DFT-r2SCAN run on FeCr2InO4Cl4, 2D sheet (remark: not the ground state; doubtful) finished: CBM depth below vacuum = 5.78 eV